Q: What does PBEsol give for cubic SrScIr<sub>4</sub> [No. 216] (+1.5% (001) biaxial strain)?
A: The DOS within ~0.2 eV of E<sub>F</sub> is 0.873 states/eV per atom, the E<sub>strain</sub> is 3.994 meV per atom and the average in-plane stress (tensile positive) is 2.373 GPa.